DFT results

* low-density amorphous InGaZnO<sub>4</sub> (5.53 g/cm³), O atom (neighbours Ga at 1.80 Å (which has 4 O), Zn at 2.06 Å (4 O), In at 2.17 Å (6 O)), pristine, quenched model 1: r²SCAN (remark: not checked against measurements; a learned potential made the glass) O 1s binding energy shift without final-state effects, relative to the O average in the defect-free film -0.13 eV